Computed values

ordered In0.75Al0.25As0.25Sb0.75 in No. 38, silicon-for-aluminum substitution, 1 in 4 by DFT-r2SCAN -> cell length a 4.487 Å, unit-cell edge length b 9.024 Å, c-axis lattice parameter 12.70 Å, average of the 4 shortest interatomic distances from the doping site 2.639 Å, relative change in mean atomic volume 0.480 %
Cs2TaBr6 in P-3m1 by PET-OMat-S (machine-learned potential) -> ΔH_f -1.48 eV atom⁻¹
V2MoSi in Ama2 by DFT-PBEsol -> Debye temperature from elastic constants 599.0 K
Ca2Pt2Ge in Fdd2, (100) surface, 9.7 Å film by DFT-HSE06 -> density of states within about 0.2 eV of the Fermi energy 0.437 states/eV per atom
TaPt3 in No. 59 by DFT-HSE06 -> density of states within about 0.4 eV of the Fermi energy 0.388 states/eV per atom
SnHgSe2 in No. 160, sheet, 1 layer by r2SCAN+D3(BJ) -> mean nearest-neighbour distance 2.677 Å, geometric thickness (center to center of the outermost atoms) 5.071 Å, cell length a 4.217 Å
Ca2RhAl3 in R-3m by optB86b-vdW -> density of states within about 0.4 eV of the Fermi energy 0.517 states/eV per atom
ordered ScTa0.5Nb0.5O4 in No. 3, neutral oxygen vacancy (site 4 of 4), 24-atom cell, from the pure elements by MACE-MPA-0 (machine-learned potential) -> energy of formation 6.31 eV
Mg2ZrRh in No. 216 by r2SCAN+SOC -> density of states within about 0.4 eV of the Fermi energy 0.832 states/eV per atom
ZrFeCo4 in No. 216 by DFT-r2SCAN -> V/N 12.7 Å^3/atom
Y3PtAuAgIn3 in No. 143, neutral platinum self-interstitial, 27-atom cell by DFT-PBEsol -> density of states within about 0.4 eV of the Fermi energy 0.420 states/eV per atom
Cu2Zn3 in Fdd2, (100) surface, 8.7 Å film by vdW-DF-cx (remark: doubtful: it includes the strain energy of another functional's geometry) -> surface energy per unit area 1.23 J/m2
WMoIrAg(100) surface in No. 51, 8.9 Å film by DFT-HSE06 -> computed energy gap 0.00 eV
perovskite CaNbO3 by SevenNet-0 (machine-learned potential) -> V/N 12.7 Å^3/atom
scheelite-type yttrium arsenate by DFT-PBEsol -> conduction-band effective mass 0.48 m_0
Rb2ZrBr6 in I4/m by GW (G0W0 from r2SCAN) -> computed max. energy gap near E_F 5.083 eV, computed HOMO-LUMO gap 5.083 eV
sodium aluminum hydride(101) surface in No. 88, 4.5 Å film by evGW0@PBEsol (remark: doubtful) -> computed energy gap 8.99 eV
Ti5AlSn2 in No. 140 by r2SCAN+D3(BJ)-ATM -> V/N 17.8 Å^3/atom
manganese mononitride(110) surface in No. 87, 5.3 Å film by DFT (LDA) (remark: doubtful: it includes the strain energy of another functional's geometry) -> surface energy per unit area 1.14 J/m2
Cu2SiTe3 in No. 8, neutral copper antisite on the silicon site, 30-atom cell by DFT-r2SCAN -> density of states within about 0.4 eV of the Fermi energy 0.327 states/eV per atom
Mg2SSe in Pmn21 by PET-OMat-S (machine-learned potential) -> ΔH_f -1.33 eV atom⁻¹
technetium tribromide in No. 59 by rVV10 -> density of states within about 0.4 eV of the Fermi energy 0.960 states/eV per atom
V13Cr3 in No. 38, neutral interstitial hydrogen atom, 32-atom cell, Cr-rich by PET-OMat-S (machine-learned potential) -> energy of formation -0.36 eV
LaAg8Te6 in No. 148 by DFT-r2SCAN -> density of states within about 0.4 eV of the Fermi energy 0.401 states/eV per atom, G_VRH 10.56 GPa, E_Hill 27.82 GPa, single-crystal elastic constant C11 40.00 GPa, single-crystal elastic constant C12 19.41 GPa, single-crystal elastic constant C13 16.29 GPa
ScPd7Ga2(100) surface in No. 139, 6.0 Å film by vdW-DF -> density of states within about 0.2 eV of the Fermi energy 0.405 states/eV per atom
In3SbTe6 in No. 6 by rev-vdW-DF2 -> ΔH_f -0.22 eV atom⁻¹
ordered In0.25Ga0.75As0.75Sb0.25 in No. 160 by r2SCAN+D3(BJ)+SOC -> density of states within about 0.4 eV of the Fermi energy 0.065 states/eV per atom
HfTaB4 in No. 191 by DFT-PBEsol (remark: doubtful) -> density of states within about 0.4 eV of the Fermi energy 0.229 states/eV per atom
Co3Si(101) surface in No. 140, 4.0 Å film by DFT-PBEsol -> vacuum work function 4.97 eV
TiAlNb2C4 in No. 2 by r2SCAN+D3(BJ)-ATM -> density of states within about 0.4 eV of the Fermi energy 0.204 states/eV per atom
La6PAs5 in C2/m, (010) surface, 6.5 Å film by GAM -> density of states within about 0.2 eV of the Fermi energy 0.840 states/eV per atom
BiTeO4 in No. 1, iodine-for-tellurium substitution (3-fold site), 1 in 8 by r2SCAN+D4 (remark: doubtful) -> total magnetization of the cell 0.333 μB, max. atomic spin moment m_s 0.052 μB